According to PBE, SrAl2HfO6 in P4/mmm has a hole effective mass mh* harmonically averaged over directions of 0.842 mₑ, a Voigt–Reuss–Hill shear modulus of 130.3 GPa, a Hill Young's modulus EH of 318.8 GPa, an elastic stiffness constant C11 of 341.8 GPa and an elastic stiffness constant C12 of 137.7 GPa.